At the DFT-r2SCAN level, ZrTi2N (P63/mmc) shows a magnetic moment of 0.00 μB per atom.